First-principles data

* Σ5(210) grain boundary in Cu, second form, with its roomy atom taken out and its tight atom taken out: PET-MAD (a learned potential) segregation energy per defect -1.19 eV, boundary energy 1.06 J/m², excess volume 0.278 Å
* Ru grain boundary on (101̄2) with its loosely packed Ru atom replaced by S: PET-MAD (a learned potential) segregation energy per defect -0.202 eV, boundary energy 0.55 J/m², excess volume 1.11 Å
* Σ17(530) Cu GB with S_Cu at the tight site: PET-MAD (a learned potential) segregation energy per defect -0.949 eV, boundary energy 0.498 J/m², excess volume 0.597 Å
* Ru(112̄4) GB with C_Ru at the compressed site: PET-MAD (a learned potential) segregation energy per defect -0.577 eV, boundary energy 1.41 J/m², excess volume 0.362 Å